DFT results

| formula | symmetry | method | mean atomic volume [Å^3/atom] |
|---|---|---|---|
| TaAs | I41md | DFT (PBE) | 17.6 |